Computed values

r2SCAN+rVV10 predicts that SiH3(NMe2) adsorbed on Mo(110), with half a layer of O in threefold hollows (2×1) (coverage 0.89 per nm², intact) (remark: at best metastable, as a reacted form is lower in r2SCAN+rVV10) has a shortest interfacial H-Mo bond, adsorbate H to substrate Mo of 1.89 Å, a largest Si-H bond length change, adsorbed minus free molecule of 0.133 Å and a largest Si-N bond length change, adsorbed minus free molecule of -0.026 Å.